Task: estimate the r2SCAN+rVV10 result for Ge2TeSeS5 in Cm.
Answer: ΔH$_{mix}$ relative to Ge$_{2}$TeSe$_{6}$ (C2/m) and Ge$_{2}$TeS$_{6}$ (C2/m) 11.29 meV atom⁻¹